DFT results

Calculations on a recoiling B atom in BN (hexagonal BN structure, bonded to 3 N, 192-atom cell at 0 K, at r2SCAN+rVV10's lattice, kicked along [0.37 -1 0.63 0.62], 58° from pointing at a bonded neighbour, on a line that passes 0.6 Å from the N atom 4.1 Å ahead, one trajectory after a recoil of 39.1 eV) with r²SCAN molecular dynamics yield a recoil atom displacement after 22.89 fs of 3.64 Å, a recoil atom displacement after 35.22 fs of 3.89 Å, a recoil atom displacement after 51.01 fs of 4.30 Å, a recoil atom displacement after 77.38 fs of 5.26 Å, a recoil atom displacement after 114.76 fs of 5.48 Å and a recoil atom displacement after 171.68 fs of 5.41 Å.